First-principles data

| Compound | Case | Functional | Remark | Average bond length of 3-fold coordinated surface O [Å] | avg. Bader charge of surface O (CN = 3) [e] | ⟨M–OH⟩ bond length for surface OH on 1 metal center [Å] | ⟨q_Bader⟩ of μ_1-OH at the surface [e] | Mean metal–ligand bond length of surface OH species attached to 2 metal centres [Å] | Average Bader charge on surface OH groups coordinated to 2 metal atoms [e] |
|---|---|---|---|---|---|---|---|---|---|
| a free-standing (001) film of 6 cation layers cut from α-PbO2-type (Pbcn) GeO2 | indexed on a 4.3 × 5.3 × 4.8 Å cell, 2×1 cell, with 5 H2O taken up on each face per 46 Å² cell | r²SCAN+rVV10 | not checked against measurements | 1.89 | -1.30 | 1.86 | -0.64 | 1.90 | -0.64 |